Hf3GeO8 (I-42m) by a fit to the RPA's screening (on r2SCAN's bands) => reciprocal screening length 1.51 Å⁻¹
Zn5In2S8 (C2) by a fit to the RPA's screening (on r2SCAN's bands) => reciprocal screening length 1.25 Å⁻¹
CaHf(BO3)2 (R-3) by a fit to the RPA's screening (on r2SCAN's bands) => reciprocal screening length 1.45 Å⁻¹
Bi2Si3O9 (P63/m) by a fit to the RPA's screening (on r2SCAN's bands) => reciprocal screening length 1.34 Å⁻¹
CaBiO2Cl (P21/m) by a fit to the RPA's screening (on r2SCAN's bands) => reciprocal screening length 1.28 Å⁻¹
scheelite-type strontium molybdate by a fit to the RPA's screening (on r2SCAN's bands) => reciprocal screening length 1.40 Å⁻¹
HgCdSeS (R3m) by a fit to the RPA's screening (on r2SCAN's bands) => reciprocal screening length 1.18 Å⁻¹
BaTa6O16 (Amm2) by a fit to the RPA's screening (on r2SCAN's bands) => reciprocal screening length 1.35 Å⁻¹
hexagonal tungsten disilicide (P6222) by a fit to the RPA's screening (on r2SCAN's bands) => reciprocal screening length 1.48 Å⁻¹
ZnHfN2 (P3m1) by a fit to the RPA's screening (on r2SCAN's bands) => reciprocal screening length 1.45 Å⁻¹
Pb2WO5 (C2/m) by a fit to the RPA's screening (on r2SCAN's bands) => reciprocal screening length 1.27 Å⁻¹
In2Ti2O7 (Fd-3m) by a fit to the RPA's screening (on r2SCAN's bands) => reciprocal screening length 1.41 Å⁻¹
Sr2SiSe4 (Ama2) by a fit to the RPA's screening (on r2SCAN's bands) => reciprocal screening length 1.21 Å⁻¹
AgMg2AlS4 (I-42m) by a fit to the RPA's screening (on r2SCAN's bands) => reciprocal screening length 1.23 Å⁻¹
NaMg30AlO32 (P4/mmm) by a fit to the RPA's screening (on r2SCAN's bands) => reciprocal screening length 1.43 Å⁻¹
Mg7Zn4SnO12 (P3m1) by a fit to the RPA's screening (on r2SCAN's bands) => reciprocal screening length 1.41 Å⁻¹